AuSi6F5 in Cmcm was studied in DFT (LDA) (remark: doubtful: it relaxed to a cell whose proportions differ from the given one's by over 8%), where its formation energy equals -1.03 eV atom⁻¹.
Within DFT-r2SCAN, tetragonal Ag-Ni-In compound Ag$_{12}$NiIn$_3$ in P4/mmm, #123 (+2.4% uniaxial deformation along [001], cell otherwise fixed) is found to have an electronic DOS in a window of about ±0.4 eV centered on the Fermi energy of 0.352 states/eV per atom, a strain energy per atom of 3.564 meV atom⁻¹ and a σ (uniaxial, tension positive) of 2.709 GPa.
Within DFT-PBEsol, rock-salt RbF in Fm-3m is found to have a conduction-band effective mass of 0.46 m0.
Within PET-OMAD-S (machine-learned potential), trigonal Mo$_3$ZrSe$_2$Te$_6$ in P3m1, #156 (remark: doubtful: it includes the strain energy of another functional's geometry) is found to have a formation energy of -0.47 eV atom⁻¹.
Within DFT-PBEsol, cubic Li-Ti-Co-Sn compound LiTiCoSn in F$\bar{4}$3m, #216 (lattice parameters set to LiTiRhSn values) is found to have a largest atomic spin magnetic moment of 0.000 μ_B, a ν (Hill average) of 0.244, a longitudinal wave velocity of the polycrystalline aggregate of 4.941 km s⁻¹, an aggregate shear-wave velocity V$_S$ of 2.874 km s⁻¹ and a Debye temperature derived from elastic moduli of 384.6 K.
Within DFT-HSE06, rhombohedral Ga$_4$NAs$_2$Sb in R3m, #160 (lattice parameters set to In$_4$NAs$_2$Sb values) is found to have an electronic DOS in a window of about ±0.2 eV centered on the Fermi energy of 0.123 states/eV per atom.
Pt4Zr4CN in C2/m (on the lattice of Hf4Zr4CN) was studied in HSE12s, where its electronic DOS in a window of about ±0.2 eV centered on the Fermi energy equals 0.553 states/eV per atom.
orthorhombic In$_3$B$_2$PAs$_4$ in Imm2, #44 was studied in MACE-MPA-0 (machine-learned potential), where its incompressibility equals 67 GPa.